Pd5S2 (space group C2/c), (001) surface, 10.7 Å film by PET-OMAD-S (machine-learned potential) -> surface energy 0.90 J/m2
hafnium niobium aluminum carbide Hf₃NbAl₂C₂ (space group P3m1), (112̄0) face, thickness t = 8.0 Å by DFT (r2SCAN) -> surface energy 2.45 J/m2
Si₂CGe (100) surface (space group Fmm2), thickness t = 3.5 Å by PET-OMat-S (machine-learned potential) -> surface energy 1.03 J/m2
MnCr₂TeO₈ (010) surface (space group Cmmm), thickness t = 9.6 Å by DFT-PBEsol (remark: not the ground state) -> surface energy 0.84 J/m2
Ta-Co compound TaCo (space group P6₃/mmc), (101̄0) face, thickness t = 4.3 Å by EAM (force field) -> surface energy 2.04 J/m2
HfSnSe₂Te₂ (100) surface (space group C2/m), thickness t = 6.2 Å by WC -> surface energy 0.07 J/m2
calcium lanthanum cobalt germanide CaLaCo₄Ge₄ (space group P4/mmm), (101) face, thickness t = 11.1 Å by hybrid DFT (HSE06) (remark: doubtful: it includes the strain energy of another functional's geometry) -> surface energy 1.63 J/m2
calcium platinum palladium phosphide Ca₂Pt₂Pd₂P₃ (space group I4̄m2), (100) face, thickness t = 8.2 Å by DFT (r2SCAN) (remark: doubtful: it includes the strain energy of another functional's geometry) -> surface energy 1.35 J/m2
IrAsTe (010) surface (space group Pca2₁), thickness t = 12.3 Å by r²SCAN+D3(BJ) -> surface energy 1.23 J/m2
Pt5Ag (space group P4/mmm), (110) surface, 5.9 Å film by DFT (r2SCAN) -> surface energy 1.92 J/m2
CsCl-type ScIr (110) surface, thickness t = 9.0 Å by SCAN+rVV10 (remark: doubtful: it includes the strain energy of another functional's geometry) -> surface energy 2.38 J/m2
Zr-Ru-Fe compound Zr₃RuFe₂ (space group P4/mmm), (101) face, thickness t = 6.0 Å by DFT (r2SCAN) (remark: doubtful) -> surface energy 2.23 J/m2
ordered Mg₀.₂Cd₀.₄Hg₀.₄Te (112̄0) surface (space group R3m), thickness t = 6.9 Å by PET-MAD-S 1.6 (machine-learned potential) -> surface energy 0.29 J/m2
cesium thallium antimonide Cs₂TlSb (space group P2₁/m), (010) face, thickness t = 7.1 Å by DFT (r2SCAN) -> surface energy 0.24 J/m2
Co2ZnSi (space group P4/mmm), (110) surface, 3.8 Å film by r²SCAN+rVV10 -> surface energy 2.48 J/m2
lanthanum gold oxide LaAuO (space group P4/nmm), (101) face, thickness t = 10.6 Å by MS-PBEl (remark: doubtful: it includes the strain energy of another functional's geometry) -> surface energy 0.52 J/m2
Mo-Ru-Al compound MoRuAl₄ (space group Cmmm), (010) face, thickness t = 8.5 Å by PET-OMAD-S (machine-learned potential) -> surface energy 1.29 J/m2
ordered Sc₀.₅In₀.₅N (112̄0) surface (space group P3m1), thickness t = 7.1 Å by r²SCAN+D3(BJ)-ATM (remark: doubtful: it includes the strain energy of another functional's geometry) -> surface energy 1.75 J/m2
YFe4Ge2 (space group P42/mnm), (100) surface, 10.7 Å film by DFT (r2SCAN) (remark: doubtful: it includes the strain energy of another functional's geometry) -> surface energy 1.78 J/m2
Al₃PAs₂ (100) surface (space group I4̄m2), thickness t = 6.0 Å by BLYP (remark: doubtful: it includes the strain energy of another functional's geometry) -> surface energy 0.74 J/m2
Ca-Pt-Au compound Ca₄PtAu (space group P4/mmm), (101) face, thickness t = 12.1 Å by vdW-DF-C09 -> surface energy 0.76 J/m2
Ni-Cu compound NiCu (space group C2/m), (001) face, thickness t = 4.2 Å by EAM (force field) -> surface energy 1.74 J/m2
LaIrGe (space group P213), (001) surface, 12.9 Å film by DFT-PBEsol -> surface energy 1.34 J/m2
Sr6MgAg (space group I4/mmm), (100) surface, 8.6 Å film by BLYP (remark: doubtful: it includes the strain energy of another functional's geometry) -> surface energy 0.39 J/m2